First-principles data

| formula | symmetry | system | theory | result |
|---|---|---|---|---|
| monoclinic BaAg2TiF8 | P2/m, No. 10 | -1.5% equibiaxial strain in (100) | PBEsol+U | theoretical smallest direct gap 2.015 eV |
| cubic Y3BiO | Pm-3m, No. 221 | - | MACE-MPA-0 (machine-learned potential) | highest zone-centre vibration of the computed cell 305.4 cm⁻¹ |
| rock-salt BeTe | - | - | DFT-LDA | formation energy 0.1 eV/atom |
| tetragonal Pd4Au4Ge | I4/mmm, No. 139 | - | WC | density of states within about 0.2 eV of the Fermi level 0.401 states/eV per atom |
| Pt8Pd | I4/mmm | - | GGA-PBEsol | density of states within about 0.2 eV of the Fermi level 1.812 states/eV per atom; shear modulus (Hill average) 66.07 GPa; Young's modulus (Hill average) 183.8 GPa; elastic constant C11 378.9 GPa; elastic constant C12 217.1 GPa; elastic constant C13 246.0 GPa |
| orthorhombic TaWN2 | Pmn21, No. 31 | - | LAK | density of states within about 0.2 eV of the Fermi level 0.458 states/eV per atom |
| monoclinic In3Ga2P2Sb3 | C2, No. 5 | +0.8% equibiaxial strain in (010) | evGW@r2SCAN | theoretical smallest direct gap 0.836 eV |
| trigonal CsGaSbH | P3m1, No. 156 | - | GGA-PBEsol | formation energy -0.3 eV/atom |